Relaxed structures from a DFT study of Pb on Ge's site at the 90° Shockley partial in Ge (Fd-3m)

They can include metastable forms and reference structures, such as a clean host or a free molecule. Learned potentials proposed many of the starting structures, and made any amorphous part.

The defect in the dipole's cell (Ge575Pb, charge -2), relaxed in r2SCAN:
576
Lattice="19.6782 -19.7375 0.0104 21.9969 19.7375 -0.0297 0 0 16.0607" pbc="T T T"
Ge 20.514 -16.857 0.02
Ge 22.794 -16.02 0.015
Ge 15.742 -13.567 0.024
Ge 22.699 -13.562 0.015
Ge 18.058 -12.737 0.023
Ge 24.977 -12.696 0.011
Ge 11.011 -10.295 0.017
Ge 18.025 -10.27 0.018
Ge 24.949 -10.254 0.009
Ge 20.346 -9.452 0.016
Ge 20.374 -6.99 0.015
Ge 27.267 -6.998 0.001
Ge 15.729 -6.158 0.007
Ge 22.698 -6.166 0.012
Ge 29.574 -6.197 0.023
Ge 8.613 -6.139 0.005
Ge 29.607 -3.754 0.035
Ge 36.328 -3.806 -0.011
Ge 15.83 -3.689 0.005
Ge 22.803 -3.705 0.01
Ge 3.827 -2.876 0.013
Ge 18.201 -2.881 0.007
Ge 25.134 -2.881 0.002
Ge 18.519 -0.43 0.009
Ge 1.131 0.414 0.033
Ge 20.85 0.415 -0.009
Ge 35.568 2.818 0.033
Ge 21.137 2.867 0.001
Ge 14.358 3.016 0.011
Ge 23.476 3.701 0.008
Ge 37.859 3.705 0.017
Ge 16.66 3.761 -0.002
Ge 30.659 6.085 0.013
Ge 16.724 6.196 0
Ge 23.611 6.162 -0.007
Ge 33.004 6.937 0
Ge 19.029 7.003 -0.007
Ge 25.955 6.973 -0.005
Ge 25.985 9.445 -0.009
Ge 12.161 9.454 -0.014
Ge 19.05 9.45 -0.004
Ge 14.461 10.251 0.02
Ge 21.352 10.28 -0.013
Ge 28.31 10.285 0.016
Ge 21.316 12.737 -0.014
Ge 28.286 12.756 -0.008
Ge 16.723 13.499 -0.015
Ge 23.62 13.564 -0.018
Ge 23.522 16.024 -0.018
Ge 18.898 16.831 -0.012
Ge 3.496 -0.413 0.078
Ge 7.951 0.451 0.064
Ge 30.637 3.577 0.084
Ge 14.435 12.682 0.058
Ge 31.921 -3.005 0.172
Ge 13.926 0.638 0.269
Ge 32.487 -0.674 0.721
Ge 11.605 0.647 1.296
Ge 34.801 -0.641 1.742
Ge 11.043 2.998 1.834
Ge 12.196 -6.082 1.946
Ge 12.234 -3.579 1.867
Ge 24.336 0.405 1.94
Ge 8.72 7.066 1.936
Ge 17.07 -16.858 2.038
Ge 19.358 -16.016 2.034
Ge 19.24 -13.559 2.027
Ge 26.129 -13.528 2.001
Ge 14.511 -12.793 2.03
Ge 21.542 -12.734 2.022
Ge 14.506 -10.298 2.015
Ge 21.505 -10.277 2.019
Ge 28.379 -10.252 1.985
Ge 16.842 -9.463 2.028
Ge 30.692 -9.499 2.003
Ge 9.839 -9.436 2.027
Ge 23.807 -9.443 2.019
Ge 30.684 -7.081 2.013
Ge 16.875 -6.983 2.026
Ge 23.832 -6.992 2.018
Ge 9.844 -6.928 2.007
Ge 19.219 -6.171 2.024
Ge 26.141 -6.174 2.011
Ge 5.03 -3.682 2.028
Ge 19.326 -3.704 2.024
Ge 26.232 -3.721 2.012
Ge 35.224 -3.031 2.017
Ge 21.674 -2.877 2.015
Ge 7.352 -2.826 2.037
Ge 14.674 -2.816 1.992
Ge 28.805 -0.457 1.966
Ge 21.966 -0.423 1.99
Ge 17.491 0.422 2.038
Ge 39.376 0.415 1.997
Ge 4.273 2.886 2.014
Ge 17.715 2.878 2.012
Ge 24.657 2.858 1.988
Ge 34.184 3.53 2.015
Ge 27.055 3.642 1.986
Ge 20.033 3.704 2.011
Ge 6.516 3.768 1.978
Ge 13.271 3.895 1.991
Ge 27.133 6.124 1.991
Ge 34.17 6.052 2.001
Ge 20.149 6.16 2.001
Ge 13.301 6.3 2.007
Ge 29.494 6.922 2.036
Ge 15.611 7.031 2.009
Ge 22.468 6.994 2
Ge 29.508 9.429 2.008
Ge 15.614 9.456 2.022
Ge 22.501 9.456 1.998
Ge 17.906 10.276 2.004
Ge 24.822 10.279 1.997
Ge 17.868 12.718 2.006
Ge 24.796 12.747 1.993
Ge 20.154 13.553 1.997
Ge 27.112 13.59 2
Ge 20.054 16.003 1.993
Ge 22.331 16.845 1.99
Ge 22.023 19.307 2.005
Ge 32.974 -6.295 2.109
Ge 28.543 -2.917 2.051
Ge 15.18 -0.388 2.08
Ge 4.674 0.436 2.083
Ge 31.72 2.755 2.143
Ge 32.961 -3.876 2.174
Ge 7.087 -0.355 2.189
Ge 31.095 0.35 2.432
Ge 11.747 -0.361 3.598
Ge 35.767 0.347 3.841
Ge 11.128 -2.765 3.906
Ge 38.179 -0.443 3.945
Ge 27.66 0.378 3.944
Ge 9.891 3.853 3.857
Ge 9.875 6.275 3.92
Ge 20.53 -16.851 4.037
Ge 22.805 -16.011 4.034
Ge 15.734 -13.587 4.03
Ge 22.696 -13.561 4.029
Ge 18.053 -12.752 4.033
Ge 24.982 -12.729 4.021
Ge 11.008 -10.306 4.027
Ge 18.023 -10.285 4.029
Ge 24.942 -10.287 4.021
Ge 20.344 -9.463 4.027
Ge 27.233 -9.468 4.001
Ge 13.336 -9.431 4.016
Ge 20.375 -7.001 4.025
Ge 27.234 -7.042 4.015
Ge 13.351 -6.927 3.984
Ge 29.544 -6.311 4.018
Ge 22.694 -6.17 4.024
Ge 8.679 -6.057 4.025
Ge 15.712 -6.132 4.031
Ge 29.57 -3.906 4.032
Ge 15.788 -3.651 4.034
Ge 22.798 -3.713 4.018
Ge 8.67 -3.536 4.013
Ge 3.797 -2.88 4.025
Ge 18.182 -2.867 4.034
Ge 25.119 -2.889 4.015
Ge 3.479 -0.419 4.032
Ge 25.348 -0.432 3.985
Ge 1.154 0.425 4.013
Ge 20.871 0.412 4.034
Ge 28.166 2.807 4.031
Ge 35.503 2.821 3.99
Ge 14.294 2.907 3.974
Ge 21.165 2.866 4.008
Ge 7.627 3.014 4.012
Ge 16.602 3.712 4.013
Ge 23.514 3.695 3.999
Ge 37.824 3.682 4.001
Ge 16.702 6.164 4.014
Ge 23.625 6.162 3.999
Ge 33.001 6.923 4.017
Ge 19.011 6.984 4.006
Ge 25.97 6.975 3.998
Ge 12.162 7.068 4.012
Ge 19.039 9.434 4.006
Ge 12.155 9.486 4.022
Ge 26.004 9.456 3.996
Ge 14.47 10.234 4.04
Ge 21.341 10.271 4.006
Ge 28.34 10.294 4.009
Ge 21.307 12.727 4.004
Ge 28.337 12.79 3.995
Ge 16.721 13.515 4.025
Ge 23.609 13.554 3.999
Ge 23.504 16.011 3.996
Ge 18.901 16.844 4.001
Ge 36.337 -3.78 4.05
Ge 18.5 -0.415 4.084
Ge 14.036 0.447 4.056
Ge 30.648 6.077 4.077
Ge 14.454 12.652 4.078
Ge 31.801 -3.013 4.191
Ge 30.609 3.573 4.16
Ge 8.054 0.626 4.294
Ge 31.238 -0.66 4.732
Ge 10.364 0.637 5.332
Ge 28.915 -0.649 5.756
Ge 39.356 0.407 5.949
Ge 10.925 2.978 5.864
Ge 17.039 -16.865 6.037
Ge 19.337 -16.029 6.04
Ge 19.23 -13.569 6.043
Ge 26.126 -13.513 6.042
Ge 14.557 -12.746 6.038
Ge 21.533 -12.744 6.039
Ge 14.529 -10.268 6.02
Ge 21.495 -10.287 6.037
Ge 28.386 -10.262 6.003
Ge 23.798 -9.46 6.029
Ge 30.686 -9.466 6.038
Ge 9.838 -9.444 6.036
Ge 16.861 -9.45 6.034
Ge 16.889 -6.98 6.027
Ge 23.816 -7.013 6.032
Ge 30.679 -7.046 6.049
Ge 9.844 -6.938 6.027
Ge 19.231 -6.17 6.032
Ge 26.121 -6.208 6.024
Ge 12.192 -6.09 6.008
Ge 26.18 -3.772 6.026
Ge 5.015 -3.704 6.017
Ge 19.341 -3.709 6.028
Ge 12.219 -3.589 5.976
Ge 28.483 -3.028 6.014
Ge 21.687 -2.878 6.029
Ge 35.171 -2.927 6.034
Ge 7.318 -2.822 6.011
Ge 34.895 -0.46 5.962
Ge 21.984 -0.427 6.033
Ge 24.316 0.419 6.015
Ge 4.279 2.898 6.03
Ge 17.7 2.869 6.019
Ge 24.635 2.871 6.017
Ge 13.234 3.74 5.992
Ge 20.028 3.695 6.008
Ge 27.009 3.68 6.019
Ge 34.325 3.658 6.033
Ge 6.526 3.791 6.042
Ge 34.235 6.136 6.02
Ge 13.27 6.185 6.002
Ge 20.145 6.156 6.012
Ge 27.116 6.151 6.017
Ge 8.735 7.044 5.956
Ge 15.577 6.986 6.025
Ge 22.469 6.983 6.008
Ge 15.597 9.424 6.045
Ge 22.501 9.445 6.008
Ge 29.499 9.451 6.023
Ge 17.898 10.244 6.017
Ge 24.822 10.265 6.006
Ge 17.871 12.685 6.016
Ge 24.791 12.733 6.001
Ge 20.149 13.554 6.011
Ge 27.106 13.57 5.998
Ge 20.058 16.011 6.011
Ge 22.338 16.85 6.006
Ge 22.042 19.317 5.983
Ge 32.981 -6.28 6.089
Ge 32.958 -3.863 6.143
Ge 14.629 -2.818 6.067
Ge 6.807 -0.386 6.122
Ge 4.505 0.432 6.065
Ge 17.318 0.425 6.091
Ge 31.998 2.794 6.123
Ge 29.47 6.962 6.053
Ge 14.893 -0.35 6.194
Ge 32.616 0.38 6.446
Ge 10.227 -0.39 7.608
Ge 10.85 -2.8 7.91
Ge 27.942 0.337 7.858
Ge 36.044 0.378 7.933
Ge 9.893 3.84 7.906
Ge 22.793 -16.02 8.047
Ge 22.699 -13.563 8.046
Ge 24.977 -12.696 8.041
Ge 11.011 -10.295 8.046
Ge 18.025 -10.271 8.047
Ge 24.949 -10.255 8.039
Ge 13.346 -9.453 8.03
Ge 20.346 -9.452 8.046
Ge 27.25 -9.438 8.012
Ge 13.376 -6.965 8.001
Ge 20.375 -6.99 8.044
Ge 27.267 -6.999 8.03
Ge 15.729 -6.159 8.037
Ge 22.698 -6.166 8.042
Ge 8.613 -6.139 8.032
Ge 36.323 -3.8 8.016
Ge 8.527 -3.663 8.02
Ge 15.83 -3.69 8.034
Ge 22.803 -3.705 8.041
Ge 3.827 -2.876 8.043
Ge 18.202 -2.881 8.036
Ge 25.134 -2.881 8.033
Ge 18.519 -0.43 8.036
Ge 25.516 -0.437 7.961
Ge 38.346 -0.439 7.991
Ge 20.849 0.415 8.016
Ge 28.211 2.805 7.987
Ge 35.562 2.819 8.028
Ge 7.677 2.917 8.023
Ge 21.138 2.867 8.018
Ge 14.358 3.016 8.04
Ge 30.631 3.577 8.044
Ge 23.477 3.701 8.013
Ge 37.853 3.706 8.027
Ge 16.661 3.761 8.027
Ge 30.657 6.084 8.045
Ge 16.724 6.196 8.031
Ge 23.611 6.162 8.02
Ge 9.868 6.261 7.963
Ge 33.003 6.935 8.024
Ge 12.167 7.034 8.005
Ge 19.029 7.002 8.022
Ge 25.955 6.973 8.026
Ge 19.05 9.45 8.027
Ge 25.985 9.445 8.019
Ge 12.161 9.454 8.017
Ge 21.352 10.28 8.017
Ge 28.311 10.282 8.023
Ge 21.316 12.737 8.016
Ge 28.287 12.754 8.01
Ge 16.721 13.503 8.015
Ge 23.62 13.564 8.012
Ge 23.522 16.024 8.012
Ge 18.894 16.832 8.017
Ge 20.513 -16.857 8.051
Ge 15.742 -13.567 8.052
Ge 18.058 -12.737 8.053
Ge 29.574 -6.198 8.052
Ge 29.609 -3.755 8.062
Ge 3.496 -0.413 8.109
Ge 1.131 0.414 8.063
Ge 7.952 0.451 8.095
Ge 14.461 10.251 8.053
Ge 14.434 12.682 8.09
Ge 31.924 -3.011 8.183
Ge 13.926 0.638 8.298
Ge 32.484 -0.677 8.709
Ge 11.605 0.647 9.326
Ge 34.792 -0.635 9.759
Ge 12.235 -3.576 9.898
Ge 11.045 2.999 9.865
Ge 26.128 -13.528 10.032
Ge 14.507 -10.295 10.045
Ge 21.504 -10.279 10.049
Ge 28.379 -10.251 10.015
Ge 30.692 -9.497 10.034
Ge 23.806 -9.444 10.049
Ge 30.684 -7.079 10.043
Ge 23.831 -6.994 10.048
Ge 9.845 -6.923 10.036
Ge 26.141 -6.176 10.04
Ge 12.198 -6.078 9.975
Ge 26.232 -3.725 10.041
Ge 35.221 -3.024 10.045
Ge 21.671 -2.878 10.044
Ge 14.676 -2.814 10.021
Ge 28.803 -0.461 9.995
Ge 21.958 -0.423 10.017
Ge 24.326 0.402 9.965
Ge 39.37 0.415 10.025
Ge 31.81 2.696 10.015
Ge 4.272 2.885 10.046
Ge 17.719 2.878 10.039
Ge 24.624 2.858 10.002
Ge 34.217 3.526 10.017
Ge 27.005 3.643 9.994
Ge 20.039 3.703 10.035
Ge 6.515 3.768 10.01
Ge 13.273 3.895 10.022
Ge 27.13 6.128 10.025
Ge 34.167 6.054 10.027
Ge 20.15 6.16 10.03
Ge 13.302 6.3 10.037
Ge 15.612 7.031 10.04
Ge 22.468 6.993 10.029
Ge 29.483 6.965 10.047
Ge 8.72 7.066 9.967
Ge 22.502 9.455 10.027
Ge 29.501 9.457 10.022
Ge 17.906 10.277 10.034
Ge 24.823 10.28 10.025
Ge 17.867 12.719 10.035
Ge 24.797 12.747 10.022
Ge 20.153 13.553 10.027
Ge 27.115 13.585 10.025
Ge 20.052 16.004 10.022
Ge 22.33 16.845 10.02
Ge 22.019 19.307 10.034
Ge 17.056 -16.859 10.06
Ge 19.348 -16.018 10.061
Ge 19.238 -13.561 10.057
Ge 14.51 -12.792 10.059
Ge 21.54 -12.735 10.052
Ge 16.844 -9.462 10.057
Ge 9.842 -9.429 10.054
Ge 16.876 -6.982 10.056
Ge 32.971 -6.286 10.138
Ge 19.219 -6.171 10.054
Ge 5.031 -3.685 10.056
Ge 19.324 -3.704 10.053
Ge 28.545 -2.921 10.079
Ge 7.352 -2.827 10.067
Ge 15.181 -0.387 10.109
Ge 4.673 0.436 10.114
Ge 17.493 0.423 10.067
Ge 15.614 9.458 10.054
Ge 32.955 -3.864 10.201
Ge 7.086 -0.355 10.22
Ge 31.109 0.331 10.434
Ge 11.749 -0.36 11.629
Ge 11.128 -2.763 11.936
Ge 35.758 0.343 11.871
Ge 9.891 3.853 11.888
Ge 9.876 6.275 11.95
Ge 27.233 -9.468 12.032
Ge 13.349 -9.411 12.046
Ge 27.235 -7.041 12.046
Ge 13.359 -6.913 12.015
Ge 29.545 -6.308 12.049
Ge 22.786 -3.725 12.048
Ge 8.671 -3.535 12.044
Ge 25.104 -2.91 12.044
Ge 25.312 -0.462 12.013
Ge 38.174 -0.443 11.973
Ge 27.615 0.324 11.969
Ge 1.151 0.424 12.042
Ge 35.498 2.815 12.022
Ge 14.299 2.907 12.004
Ge 21.161 2.867 12.039
Ge 7.627 3.014 12.043
Ge 16.608 3.712 12.043
Ge 23.506 3.695 12.03
Ge 37.818 3.679 12.03
Ge 16.704 6.164 12.044
Ge 23.622 6.162 12.03
Ge 19.013 6.983 12.037
Ge 25.965 6.98 12.028
Ge 33.024 6.966 12.045
Ge 12.163 7.069 12.043
Ge 19.041 9.433 12.036
Ge 26.004 9.46 12.027
Ge 21.342 10.27 12.036
Ge 28.339 10.3 12.039
Ge 21.308 12.727 12.034
Ge 28.337 12.794 12.025
Ge 23.61 13.554 12.029
Ge 23.503 16.011 12.026
Ge 18.9 16.844 12.031
Ge 20.521 -16.852 12.066
Ge 22.799 -16.011 12.064
Ge 15.73 -13.589 12.06
Ge 22.695 -13.561 12.059
Ge 18.049 -12.754 12.063
Ge 24.981 -12.729 12.051
Ge 11.027 -10.275 12.058
Ge 18.021 -10.288 12.059
Ge 24.941 -10.286 12.051
Ge 20.342 -9.467 12.058
Ge 20.371 -7.006 12.055
Ge 22.688 -6.178 12.054
Ge 8.68 -6.055 12.056
Ge 15.717 -6.124 12.061
Ge 29.573 -3.902 12.064
Ge 36.336 -3.78 12.076
Ge 15.791 -3.645 12.065
Ge 3.798 -2.884 12.054
Ge 18.183 -2.864 12.065
Ge 3.478 -0.421 12.062
Ge 18.501 -0.413 12.114
Ge 14.039 0.448 12.086
Ge 20.87 0.412 12.064
Ge 27.982 2.745 12.053
Ge 30.651 6.25 12.103
Ge 12.155 9.487 12.052
Ge 14.468 10.24 12.071
Ge 14.45 12.66 12.11
Ge 16.72 13.516 12.054
Ge 31.8 -2.999 12.223
Pb 30.595 3.553 12.221
Ge 8.055 0.625 12.324
Ge 31.239 -0.641 12.765
Ge 10.365 0.638 13.363
Ge 28.912 -0.643 13.785
Ge 10.927 2.978 13.893
Ge 28.387 -10.261 14.034
Ge 12.194 -6.085 14.04
Ge 5.016 -3.706 14.049
Ge 12.22 -3.585 14.008
Ge 28.486 -3.024 14.046
Ge 7.318 -2.823 14.042
Ge 34.912 -0.475 14.001
Ge 24.309 0.415 14.048
Ge 39.352 0.407 13.979
Ge 13.236 3.74 14.022
Ge 20.033 3.695 14.044
Ge 13.271 6.185 14.032
Ge 20.145 6.156 14.043
Ge 27.115 6.154 14.043
Ge 8.735 7.045 13.986
Ge 22.469 6.982 14.04
Ge 22.502 9.445 14.039
Ge 17.898 10.244 14.046
Ge 24.823 10.266 14.038
Ge 17.872 12.685 14.045
Ge 24.792 12.734 14.033
Ge 20.149 13.554 14.041
Ge 27.107 13.567 14.033
Ge 20.058 16.011 14.04
Ge 22.338 16.85 14.036
Ge 22.04 19.317 14.013
Ge 17.029 -16.867 14.073
Ge 19.33 -16.031 14.073
Ge 19.228 -13.57 14.074
Ge 26.126 -13.512 14.072
Ge 14.557 -12.744 14.069
Ge 21.532 -12.744 14.07
Ge 14.53 -10.264 14.051
Ge 21.494 -10.288 14.068
Ge 23.797 -9.46 14.059
Ge 30.686 -9.464 14.069
Ge 9.84 -9.436 14.069
Ge 16.862 -9.449 14.065
Ge 16.889 -6.979 14.058
Ge 23.815 -7.013 14.062
Ge 30.68 -7.043 14.08
Ge 9.845 -6.932 14.06
Ge 32.978 -6.268 14.122
Ge 19.23 -6.17 14.063
Ge 26.121 -6.207 14.055
Ge 26.181 -3.771 14.057
Ge 19.339 -3.709 14.059
Ge 21.683 -2.88 14.061
Ge 35.179 -2.937 14.068
Ge 14.631 -2.816 14.098
Ge 21.978 -0.428 14.067
Ge 4.504 0.431 14.095
Ge 17.32 0.426 14.123
Ge 4.277 2.897 14.059
Ge 17.704 2.87 14.052
Ge 24.602 2.872 14.064
Ge 26.962 3.68 14.069
Ge 34.368 3.662 14.094
Ge 6.525 3.791 14.071
Ge 34.233 6.141 14.055
Ge 15.578 6.986 14.054
Ge 29.459 7.006 14.103
Ge 15.597 9.425 14.073
Ge 29.49 9.483 14.071
Ge 32.954 -3.846 14.182
Ge 6.807 -0.386 14.152
Ge 14.895 -0.348 14.226
Ge 32.104 2.731 14.326
Ge 32.641 0.33 14.516
Ge 10.227 -0.39 15.638
Ge 10.85 -2.799 15.941
Ge 27.941 0.34 15.889
Ge 9.893 3.84 15.935
Ge 27.25 -9.437 16.043
Ge 13.376 -6.965 16.032
Ge 25.515 -0.437 15.991
Ge 38.35 -0.44 16.026
Ge 36.048 0.375 15.973
Ge 28.214 2.807 16.012
Ge 9.868 6.261 15.993
Ge 12.167 7.034 16.035
Ge 13.346 -9.453 16.061
Ge 8.527 -3.663 16.051
Ge 7.676 2.917 16.052
